- lutetium iridium silicide (LuIrSi) (Pnma, #62), crystal structure from r2SCAN, cell edges b, a, c in order of increasing length: LAK + Boltzmann transport with a constant mean free path (remark: not checked against measurements) orbital MR (B ⊥ I, Bλ = 100 T nm, three-axis average) 0.62 %, orbital MR (B ⊥ I, Bλ = 1000 T nm, three-axis average) 29 %, relative resistivity change from orbital motion in a longitudinal magnetic field, averaged over three axes at Bℓ = 100 T nm 0.32 %, relative resistivity change from orbital motion in a longitudinal magnetic field, averaged over three axes at Bℓ = 1000 T nm 9.7 %
- MoO$_3$ (amorphous, OH: 4.1 nm⁻², Mo native oxide model) vs SiO$_2$ (amorphous, OH: 4.1 nm⁻²), initial uptake of MoCl5 after the inhibitor butanethiol (100 Pa; a layer with a one-molecule gap in each cell wherever it stays), precursor partial pressure 10 Pa: transition-state theory on optB88-vdW//r²SCAN+rVV10 (no better than guessing on published processes) (remark: r2SCAN+rVV10 missed its lab check on sticking probabilities; first steps on ideal surfaces, not a film's selectivity; one patch of a glass that a learned potential made; the slab has a lower form; this approach missed its lab check on selectivity; uptake on SiO2 may be too low; uptake on oxidised Mo is rough) decades of uptake selectivity, oxidised Mo over SiO$_2$, at 250 °C 0.0, decades of uptake selectivity, oxidised Mo over SiO$_2$, at 400 °C 0.1
- otherwise hydrogen-terminated Si(001)-2×1 surface, reaction F* + H* → HF(g) (recombinative desorption) at the two atoms of one dimer (Si-F and Si-H), 2.36 nm² surface cell: RPBE//r²SCAN+rVV10 (remark: r2SCAN+rVV10 missed its lab check on barriers; the saddle may be that of another motion) activation energy 2.59 eV, activation barrier for the reverse reaction, starting from the adsorbed products -0.01 eV, overall barrier for reaction and desorption, taken as the largest uphill energy difference from any earlier to any later state 2.72 eV
- platinum silicide (PtSi) (Pnma, #62), freestanding (100) thin film (t = 1.12 nm), [001] transport at 300 K, 16 atomic layers, two Si-terminated surfaces with an as-cut outer Si–Pt interlayer distance of 0.96 Å: RPBE on rescaled r²SCAN geometries (remark: not checked against measurements) ballistic-limit G/W (chemical potential shift Δμ = -0.2 eV) 4.09 G₀/nm, ballistic-limit G/W (chemical potential shift Δμ = -0.1 eV) 3.54 G₀/nm, ballistic-limit G/W (chemical potential shift Δμ = +0.1 eV) 4.47 G₀/nm, ballistic-limit G/W (chemical potential shift Δμ = +0.2 eV) 6.41 G₀/nm
- rutile TiO$_2$ with 2 Ti replaced by Ga and 1 oxygen vacancy in a supercell of 8 formula units, (110) epilayer, -2% biaxial strain, most stable atomic arrangement identified, sp. gr. Cm, ideal rutile crystal axes chosen so that a ≤ b: DFT-PBEsol (remark: the same calculation in PBEsol on the r2SCAN+rVV10 structure missed its lab check; for one orientation of the dopants) high-frequency dielectric constant along a 5.88, b-axis optical permittivity 5.88, ε$_∞$ along c 6.68
- Au(111) with 3.4 Cl per nm² on its terrace, etch step *AuCl2 + *Cl → AuCl3(g) (the Au is an adatom, and takes Cl from the terrace), 1.16 nm² cell: transition-state theory on RPBE//r²SCAN+rVV10 (remark: not checked against measurements; the products lie above the transition state; the saddle may be that of another motion) log k (k in s⁻¹) for barrier crossing from the initial state at 25 °C -0.8, log k (k in s⁻¹) for barrier crossing from the initial state at 250 °C 4.7, log k (k in s⁻¹) for barrier crossing from the initial state at 600 °C 7.6
- the gas-phase dissociative electron attachment e⁻ + W(NtBu)(NMe2)2 → W(NMe2)2 + NtBu⁻: r²SCAN-D4//ωB97X-D3(BJ) (remark: not checked against measurements; a ground state's spin is unsure) 0 K thermochemical limit for the reaction 5.60 eV
- non-crystalline In–Ga–Zn oxide with [In]:[Ga]:[Zn] = 3:1:2, In atom (bonded to 5 O and 1 H; to 6 O without the defect; 2.00 Å from the defect) at an O vacancy holding one H (charge -1; as H on metal; the missing O was bonded to 3 In; nearest metals In at 1.5 Å, In at 2.2 Å, Ga at 2.5 Å, In at 2.7 Å and In at 3.5 Å): LAK on r²SCAN geometries (remark: such values missed their lab check, which had only other elements; a learned potential made the glass; it may ionize in a larger cell; metals trap two of the electrons, and in HSE06 such forms are almost never as stable as charge +1; includes a lasting rearrangement of the glass) indium-115 quadrupolar coupling C_Q 144 MHz
- bare β-Si$_3$N$_4$ (0001) surface, O atom (bonded to C, and to Si of the surface) of intact adsorbed CO, adsorbate coverage of 0.67 per nm²: r²SCAN ΔSCF on r²SCAN+rVV10 geometries (remark: not checked against measurements; the surface is metastable, as it has a lower form) initial-state O 1s chemical shift referenced to C-bonded O in the free CO molecule -0.44 eV
- the reaction Ta(CH3OH)(CH3O)2(NH)* → Ta(CH3O)2(NH)* + CH3OH* on N-terminated ε-TaN(10-11): r²SCAN+rVV10//rev-vdW-DF2 (remark: the same calculation in rev-vdW-DF2 missed its lab check) activation energy from the adsorbed reactant 0.62 eV
- 180° domain wall on (010) in polar orthorhombic (Pca21) ZrO$_2$, tetragonal distortion pattern preserved, polar layers aligned, strain perpendicular to the polar axis of 0% along a and +3% along b: HSE06 on r²SCAN+rVV10 geometries (remark: not checked against measurements) calculated band gap (of a single domain, on the supercell's k-mesh) 5.44 eV, calculated band gap (with the walls, on the supercell's k-mesh) 5.40 eV, ΔE$_{VBM}$ relative to a single domain 0.04 eV, CBM relative to the single-domain CBM 0.01 eV
- Ge, boron-vacancy complex, at the measured lattice, charge 0, spin 1/2, about Cs symmetry, nucleus: Ge with 3 Ge at 2.45 to 2.47 Å, with the most spin: DFT-HSE06 (remark: sensitive to the k-mesh; rough, as it's sensitive to the k-mesh; the isotropic part lacks core polarization) smallest-magnitude principal value of the ⁷³Ge hyperfine tensor -159 MHz, ⁷³Ge A-tensor principal component (second largest in magnitude) -159 MHz, ⁷³Ge A-tensor eigenvalue of largest magnitude -218 MHz
- an adlayer of CN on Mo/N-terminated β-Mo2N(001), 1.08 nm² cell: RPBE//rev-vdW-DF2 (remark: not checked against measurements) mean energy of formation per adspecies at a surface density of 0.9 nm⁻², relative to CH$_4$(g), NH$_3$(g) and H$_2$(g) 1.82 eV, mean energy of formation per adspecies at a surface density of 1.9 nm⁻², relative to CH$_4$(g), NH$_3$(g) and H$_2$(g) 1.88 eV, mean energy of formation per adspecies at a surface density of 3.7 nm⁻², relative to CH$_4$(g), NH$_3$(g) and H$_2$(g) 1.96 eV, mean energy of formation per adspecies at a surface density of 5.6 nm⁻², relative to CH$_4$(g), NH$_3$(g) and H$_2$(g) 2.18 eV, mean energy of formation per adspecies at a surface density of 7.4 nm⁻², relative to CH$_4$(g), NH$_3$(g) and H$_2$(g) 2.54 eV, mean energy of formation per adspecies at a surface density of 8.3 nm⁻², relative to CH$_4$(g), NH$_3$(g) and H$_2$(g) 2.67 eV
- Al(Me-amd)(CH3)2 adsorbed on Cu(111), Me-amd: N,N'-dimethylacetamidinate: detailed balance with unit sticking on optB88-vdW//rev-vdW-DF2 (remark: the same calculation in rev-vdW-DF2 missed its lab check on binding energies) log10 of the rate constant for desorption in s⁻¹ at 200 °C 9.8, log10 of the rate constant for desorption in s⁻¹ at 300 °C 11.6, log10 of the rate constant for desorption in s⁻¹ at 400 °C 12.9
- Si2N2O (Cmc21), C on N's site next to a vacancy of O, charge 0, C1 symmetry: RPBE at r²SCAN's lattice average C–Si bond length over 3 bonds to the defect C 1.831 Å
- ZrO$_2$:Ti (Pca2₁, Ti on 6.25% of cation sites), polar-phase (001) in-plane lattice, ε$_∥$ = +3%, this phase in its lowest-energy epitaxial orientation, single quasirandom Zr$_{30}$Ti$_2$O$_{64}$ supercell: DFT-PBEsol (remark: not checked against measurements) minimum pseudocubic lattice parameter 4.951 Å, median of the three pseudocubic lattice parameters 5.181 Å, maximum pseudocubic lattice parameter 5.406 Å
- aqueous Sc(OH)2(H2O)-OSc(OH)2(H2O), before any attack on the bond shown by the dash, its lowest tautomer has a proton moved: ωB97M-V/SMD//B3LYP-D4 Wiberg bond index of the Sc–O bond to the leaving group 0.47, IAO charge on the central Sc atom 1.46 e, q$_{IAO}$(leaving O) -0.84 e, E(HOMO) -10.714 eV, lowest virtual orbital energy ε$_L$ (possibly a diffuse state) 0.479 eV
- Ga on As's site near the interface of pseudomorphic Al0.25Ga0.75As on GaAs(001), 4.9 Å into Al$_{0.25}$Ga$_{0.75}$As from interface no. 1, site having 1 Al and 3 Ga atoms as bonding partners: DFT-HSE06 (remark: one site in one model) net spin magnetic moment in charge state -1 1 Bohr magnetons, minimum bond length at the Ga atom (Ga–Ga bond), charge state -1 2.385 Å, IAO charge of the Ga atom, charge state -1 -0.35 e, largest atomic Hirshfeld spin population, on Ga, charge state -1 0.22 Bohr magnetons
- elementary step H$_2$* + Cl* → HCl* + H* on Al$_3$Ti(110) with Al termination: harmonic transition-state theory on rev-vdW-DF2 (remark: this method missed its lab check on barriers; DFT didn't follow the whole path) log10 of the forward rate constant in s⁻¹ at 200 °C, per site at unit coverages -3.1, log10 of the forward rate constant in s⁻¹ at 300 °C, per site at unit coverages -0.9, log10 of the forward rate constant in s⁻¹ at 400 °C, per site at unit coverages 0.6, log10 of the site-normalized backward rate constant in s⁻¹ at unit coverages, 300 °C 10.6
- bare NiSi(010), in the setting Pnma, whose b is the shortest axis, C atom (in CF; bonded to F, and to 2 Si and Ni of the surface) of reacted CF2 (split into CF (on Ni and Si) and F (on Si)), coverage 0.89 per nm²: PBEsol ΔSCF on r²SCAN+rVV10 geometries (remark: its lab check passed, but had no case like this; the thin slab distorts; the surface is metastable, as it has a lower form; other products may be lower) E$_B$(C 1s) (E$_F$ = 0, calibrated to one experimental line) 284.57 eV
- gaseous Sb(SiMe3)2, name: bis(trimethylsilyl)antimony: PBE0-D3(BJ)//ωB97X-D3(BJ) (remark: not checked against measurements; a ground state's spin is unsure) adiabatic ionisation energy 7.08 eV
- breaking of the Si–Cl bond in Si(OH)$_3$-Cl by aqueous OH⁻, 3 extra explicit H2O, [etchant] = 1 M, direct route, no adduct: LC-ωPBE-D3(BJ)/SMD//B3LYP-D4 (remark: this method missed its lab check) Gibbs free energy barrier at 25 °C (largest rise from the reactants or any preceding minimum) 39.3 kJ mol⁻¹, log10 of the Eyring rate constant per bond (s⁻¹) at 25 °C and 1 M etchant 5.9
- decomposition of surface-bound PFO to surface-bound PO and fluorine adatom on Mo(110): rev-vdW-DF2 (remark: this method missed its lab check) activation energy from the adsorbed reactant 0.60 eV
- O vacancy decorated with 2 H atoms near the amorphous HfO$_2$/amorphous InGa$_3$Zn$_2$O$_8$ interface, at a depth of 0.2 Å in amorphous HfO$_2$ from interface 1: DFT-HSE06 (remark: one site in one model; includes a wider rearrangement of the stack; a lower structure may be missing; not checked against measurements) total binding energy with respect to 2 isolated H atoms (positive = stable), with the charge state held at +2 4.11 eV